Calculated properties

compound	case	functional	remark	result
amorphous HfO2 with 6.7 OH per nm², carrying the product of O-H* + MoOF4 → O-MoOF3* + HF	reaction MoOF3* + H2 → MoHF3(OH)*, 1.19 nm² cell, gas at 10 Pa	transition-state theory on ωB97M-V//r2SCAN+rVV10	not checked against measurements; one patch of a glass that a learned potential made; the precursor's own reaction is doubtful; the product can fall back, so it assumes a further step that takes 1 s; with estimated vibrations	base-10 logarithm of the per-site net rate in s⁻¹ at 150 °C, assuming no competing reactions -21.3; base-10 logarithm of the per-site net rate in s⁻¹ at 250 °C, assuming no competing reactions -16.6; base-10 logarithm of the per-site net rate in s⁻¹ at 350 °C, assuming no competing reactions -15.2; base-10 logarithm of the per-site net rate in s⁻¹ at 450 °C, assuming no competing reactions -14.5
clean (100)-oriented TiN surface	reaction Mo(CO)6 → Mo(CO)5* + CO* at a full inhibitor layer of butylamine (bound by BuNH2 → C4H10N* + ½ H2; 5.6 per nm²), surface cell area 1.78 nm²	optB88-vdW//r2SCAN+rVV10	not checked against measurements; from a constrained structure, not a true saddle; its electronic state is in doubt	reaction barrier from the adsorbed state 4.18 eV
dried amorphous SiO2, with strained, exposed Si and 1.4 free OH per nm²	bis(ethylcyclopentadienyl)ruthenium adsorbed on a full inhibitor layer of (dimethylamino)trimethylsilane (bound by SiMe3(NMe2) → SiC3H9* + C2H6N*; 0.7 per nm²), 1.45 nm² cell, gas at 10 Pa	transition-state theory on ωB97M-V//r2SCAN+rVV10	not checked against measurements; one patch of a glass that a learned potential made; the slab has a lower form; with estimated vibrations	log10 θeq of the intact molecule at 250 °C, neglecting reactions -4.2
bare tungsten(110)	tricarbonyl(trimethylenemethane)ruthenium adsorbed on a full inhibitor layer of aniline (bound by aniline → C6H6N* + ½ H2; 2.7 per nm²), in-plane cell area 1.48 nm², pressure of the gas 10 Pa	transition-state theory on optB88-vdW//r2SCAN+rVV10	not checked against measurements; with estimated vibrations	log10 θeq of the intact molecule at 250 °C, neglecting reactions -6.7
bare ruthenium(101̄0)	tetrakis(dimethylamido)hafnium adsorbed on a full inhibitor layer of (dimethylamino)trimethylsilane (bound by SiMe3(NMe2) → SiC5H14N* + ½ H2; 2.2 per nm²), less one molecule per cell,, in-plane cell area 0.92 nm², pressure of the gas 10 Pa	transition-state theory on rev-vdW-DF2//r2SCAN+rVV10	not checked against measurements; crowded by its periodic images; its electronic state is in doubt; r2SCAN+rVV10's magnetism here may be an artefact; with estimated vibrations	log10 θeq of the intact molecule at 250 °C, neglecting reactions -5.4